Calculated properties

| Compound | Space group | System | Functional | Remark | Result |
|---|---|---|---|---|---|
| Sn7SiGe8 | P1, triclinic | neutral point defect Si(Sn) (site 1 of 7), 32-site supercell, all Δμ = 0 relative to the elemental phases | LAK | doubtful: it includes the strain energy of another functional's geometry | formation energy E_f 0.13 eV |
| GaCaI3 | C2/m, monoclinic | - | r2SCAN | - | reciprocal of the direction-averaged inverse hole effective mass 0.980 m_e |